Computed values

Crystal, System, Method, Remark, V(r = 2.4 Å) [eV], V(r = 2.6 Å) [eV], V(r = 2.8 Å) [eV], V(r = 3 Å) [eV], V(r = 3.25 Å) [eV], V(r = 3.5 Å) [eV]
"Cd–Ba pair (neutral atoms, isolated)", "lowest electronic state found, relative to the separate atoms", scalar-relativistic r²SCAN, not checked against measurements, 2.070, 1.113, 0.491, 0.172, 0.023, -0.094